Crystal & Symmetry & Method & Calculated VBM–CBM gap [eV] & experimental value \\
\hline
PtNb₃ & Fm-3m, no. 225 & DFT (r2SCAN) & 0.00 & PtNb3 (A15, Pm-3n): band gap = 0 eV (a metal, no gap) \\
Mg3Si4O10F2 & P-1 & DFT (r2SCAN) & 6.21 & - \\